DFT results

SrAu<sub>3</sub>Si<sub>2</sub> in C2/m, #12 by PET-OMat-S (machine-learned potential) (remark: without LO-TO splitting) -> highest optical phonon frequency at Γ 376 cm^-1
MgZn<sub>4</sub>O<sub>5</sub> in Immm, #71 by GGA-PBEsol (remark: without LO-TO splitting) -> highest optical phonon frequency at Γ 525 cm^-1
Pb2CdSeTe2 in P3m1 by PET-MAD-S 1.6 (machine-learned potential) (remark: without LO-TO splitting) -> highest optical phonon frequency at Γ 133 cm^-1
Au<sub>3</sub>Ag<sub>4</sub> in C2/m, #12 by EAM (force field) (remark: without LO-TO splitting) -> highest optical phonon frequency at Γ 168 cm^-1
Ag2Cu2TeO6 in C2/m by GGA-PBEsol (remark: not the ground state; without LO-TO splitting) -> highest optical phonon frequency at Γ 612 cm^-1
SrSiAs<sub>2</sub> in I-42d, #122 by PET-OMAD-S (machine-learned potential) (remark: without LO-TO splitting) -> highest optical phonon frequency at Γ 402 cm^-1
FeCoNi in Pnma, #62 by r²SCAN (remark: without LO-TO splitting) -> highest optical phonon frequency at Γ 278 cm^-1
Ta<sub>2</sub>V<sub>2</sub>CN<sub>3</sub> in P3m1, #156 by PET-OMat-S (machine-learned potential) (remark: without LO-TO splitting) -> highest optical phonon frequency at Γ 603 cm^-1